First-principles data

We ran r2SCAN on Sn₃Zr₅C (P6₃/mcm) and found that its formation energy is -0.77 eV/atom.
We ran r2SCAN on chalcopyrite BeSnAs2 (I-42d) and found that its bulk modulus is 68 GPa.
We ran r2SCAN on TiSi₂N₄ (R-3m) and found that its volume is 10.5 Å³/atom.
We ran r2SCAN on Cu₂TlTe₂ (I4/mmm) and found that its formation energy is -0.19 eV/atom. In experiments on Cu2TlTe2 (I4/mmm), the formation enthalpy is -92 kJ/mol (298 K, EMF).
When LaAs₂ (P2₁/c) is calculated with r2SCAN+rVV10, the formation energy is -1.25 eV/atom.
When ZnSiN2 (Pmc21) is calculated with HSE06, the volume is 10.2 Å³/atom.
We ran r2SCAN on WTiSbAs₃ (C2/m) and found that its formation energy is -0.30 eV/atom.
When Cu₂Si₇O₁₅ (P2₁) is calculated with r2SCAN, the magnetic moment is 0.00 μB/atom.
When AlRuLiSi (110) (F-43m) is calculated with r2SCAN (remark: on (110), next to Ru), the energy of H2's fragments side by side in r2SCAN is -0.91 eV.
When CdBa₂As₂ (Ibam) is calculated with HSE06, the calculated band gap is 1.26 eV.
When ordered Cd₀.₇₅Zn₀.₂₅S (P-43m) is calculated with DD-r2SCANH with spin-orbit coupling, the calculated band gap is 2.81 eV.
We ran r2SCAN on AlLaCaSi (Amm2) and found that its formation energy is -0.57 eV/atom.
When Ni₃Si₂ (Pnma) (temperature: 1200) is calculated with PET-MAD, by classical dynamics, the mean linear thermal expansion from 300 K to 1200 K in dynamics under a universal potential is 15.3 10⁻⁶/K.
When AcI3 (P-6) is calculated with r2SCAN+rVV10, the bulk modulus is 12 GPa.
We ran r2SCAN on Ti2AgN (P-3m1) (remark: the magnetic order is undecided) and found that its largest atomic moment is 0.18 μB, its magnetisation is 0.03 T, its size of the spin polarisation at Fermi level is 7 % and its lead of parallel spins over the best other order is 0.2 meV per magnetic atom.
When BeZnSi₂N₄ (Pc) is calculated with r2SCAN, the density is 4.15 g/cm³, the energy above competing phases is 42 meV/atom and the cohesive energy is 5.36 eV/atom.
When Ca3Al2Hf2SiO12 (I4122) is calculated with HSE06, the calculated least direct gap is 6.48 eV.
When Cu₂YO₄ (C2/c) is calculated with r2SCAN+U+rVV10, the largest atomic moment is 0.64 μB, the magnetisation is 0.00 T and the lead of parallel spins over the best other order is -2 meV per magnetic atom.
We ran r2SCAN on the (0001) surface of TiB (P63/mmc) and found that its work function is 4.87 eV.
We ran HSE06 on Ga₃Cu₂RbO₆ (R-3m) and found that its calculated band gap is 2.55 eV.
We ran r2SCAN on ThCr2Si2-type Co₂LaSi₂ (I4/mmm) and found that its magnetic moment is 0.00 μB/atom.
We ran r2SCANh on SnCu₁₂Sr₅Si₆Se₂₄ (C2) and found that its volume is 23.4 Å³/atom.
When Ga₂S₃ (C222) is calculated with r2SCAN, the density is 3.67 g/cm³ and the cohesive energy is 3.68 eV/atom. As measured, Ga2S3 (Cc) has a density of 3.6 g/cm³ and a cohesive energy of 3.92 eV per atom (heats of formation).
We ran HSE06 with spin-orbit coupling on Cu₂RbI₃ (Cmcm) and found that its excess of the least direct gap over the band gap by HSE06 with spin-orbit coupling is 0.00 eV and its narrowing of HSE06's band gap by spin-orbit coupling is 0.20 eV.